{"compound": "orthorhombic Co4Rh3Ru5Mo4", "space_group": "Fmm2, no. 42", "method": "r2SCAN meta-GGA", "density of states within about 0.4 eV of the Fermi level [states/eV per atom]": 0.794}
{"compound": "rhombohedral Ga2AuBa", "space_group": "R-3m, no. 166", "method": "r2SCAN meta-GGA", "volume [Å³/atom]": 25.5}
{"compound": "tetragonal RbCsH2", "space_group": "P4/mmm, no. 123", "system": "neutral cesium interstitial, 32-atom cell", "method": "r2SCAN meta-GGA", "net spin moment of the cell [μB]": 1, "largest spin moment on one atom [μB]": 0.088}
{"compound": "alpha-SrSiO3", "space_group": "C2/c, no. 15", "method": "r2SCAN+rVV10", "calculated widest gap near the Fermi level [eV]": 5.251, "calculated gap between filled and empty levels [eV]": 5.251}
{"compound": "LuH2Br", "space_group": "R-3m", "method": "rVV10", "lowest optical phonon at the zone centre (negative if imaginary) [cm⁻¹]": 44.50}
{"compound": "trigonal In2S", "space_group": "P31m, no. 157", "system": "(10-10) surface plane, 22.8 Å film", "method": "DFT (PBEsol)", "work function [eV]": 3.83}
{"compound": "trigonal MgRbSbBr6", "space_group": "P312, no. 149", "method": "DD-r2SCANH", "calculated widest gap near the Fermi level [eV]": 4.938, "calculated gap between filled and empty levels [eV]": 4.938}
{"compound": "hexagonal HfPd6Ge4", "space_group": "P-6m2, no. 187", "method": "HSE06 hybrid DFT", "density of states within about 0.4 eV of the Fermi level [states/eV per atom]": 0.246}
{"compound": "orthorhombic Al2CuAu6", "space_group": "Fmmm, no. 69", "system": "(001) surface plane, 12.4 Å film", "method": "r2SCAN meta-GGA", "work function [eV]": 4.82}
{"compound": "SrCaMnBiO6", "space_group": "Cm", "method": "DFT (PBEsol)", "net magnetic moment [μB/atom]": 0.29}
{"compound": "tetragonal Cr5MgSe8", "space_group": "I-4m2, no. 119", "system": "vanadium incorporated on the chromium sublattice (4-fold site), 1 in 10", "method": "r2SCAN meta-GGA", "density of states within about 0.4 eV of the Fermi level [states/eV per atom]": 0.250, "spin polarisation near the Fermi level [%]": 99.99, "net spin moment of the cell [μB]": 31, "largest spin moment on one atom [μB]": 3.874}
{"compound": "trigonal Al9NiPt5", "space_group": "P3m1, no. 156", "system": "neutral aluminum vacancy (site 4 of 9), 45-atom cell", "method": "r2SCAN meta-GGA", "remark": "doubtful", "density of states within about 0.4 eV of the Fermi level [states/eV per atom]": 0.230}
{"compound": "monoclinic Bi5SbS3Te6", "space_group": "Cm, no. 8", "system": "free-standing 2D crystal, 1 layer", "method": "rVV10", "hole mass (harmonic mean over directions) [m_e]": 0.357}
{"compound": "Ti3V2C5", "space_group": "C2/m", "method": "HSE06 hybrid DFT", "calculated band gap [eV]": 0.00}
{"compound": "LiMnIrO6", "space_group": "P312", "system": "(11-20) surface, 5.0 Å film", "method": "HISS", "calculated band gap [eV]": 2.62}
{"compound": "monoclinic TaZrC", "space_group": "C2/m, no. 12", "system": "(110) surface plane, 6.1 Å film", "method": "HSE06 hybrid DFT", "density of states within about 0.2 eV of the Fermi level [states/eV per atom]": 0.638}
{"compound": "monoclinic Zn4Ag", "space_group": "C2/m, no. 12", "method": "PET-MAD-S 1.6 (machine-learned potential)", "volume [Å³/atom]": 14.8}
{"compound": "orthorhombic IrTiP", "space_group": "Pnma, no. 62", "system": "neutral oxygen interstitial defect, 24-atom cell", "method": "HSEsol", "density of states within about 0.4 eV of the Fermi level [states/eV per atom]": 0.195}
{"compound": "tetragonal CoIr2Nb", "space_group": "P4/mmm, no. 123", "method": "PBEsol+DMFT", "largest lasting moment of a d shell in the paramagnet [μB]": 0.168, "largest instantaneous moment of a d shell [μB]": 1.698}
{"compound": "monoclinic Zn2Pt3La2", "space_group": "P21/m, no. 11", "system": "lithium incorporated on the zinc sublattice, 1 in 8", "method": "r2SCAN meta-GGA", "lattice constant a [Å]": 4.132, "lattice constant b [Å]": 7.473, "lattice constant c [Å]": 9.734, "mean distance from the doped site to its 10 nearest neighbours [Å]": 2.909, "change in volume per atom [%]": -0.110}
{"compound": "Ag2HgSnSe4", "space_group": "Pmn21", "system": "Mo substituting for Ag, 1 in 8", "method": "TM", "net spin moment of the cell [μB]": 1.002, "largest spin moment on one atom [μB]": 0.766}
{"compound": "tetragonal AlPd2Y2", "space_group": "P4/mbm, no. 127", "system": "neutral hydrogen interstitial defect, 30-atom cell, from the pure elements", "method": "PET-MAD-S 1.6 (machine-learned potential)", "formation energy [eV]": -0.30}
{"compound": "monoclinic ZnBeI4", "space_group": "C2, no. 5", "system": "selenium incorporated on the iodine sublattice, 1 in 24", "method": "HSE06+D3", "lattice constant a [Å]": 6.085, "lattice constant b [Å]": 6.389, "lattice constant c [Å]": 11.80, "mean distance from the doped site to its 2 nearest neighbours [Å]": 2.315, "change in volume per atom [%]": -1.680}
{"compound": "tetragonal In2S3", "system": "germanium incorporated on the indium sublattice (site 1 of 3), 1 in 16", "method": "DFT (PBEsol)", "calculated widest gap near the Fermi level [eV]": 0.534, "calculated gap between filled and empty levels [eV]": 0.000, "expt.": "undoped In2S3 (I41/amd): band gap = 2.1 eV"}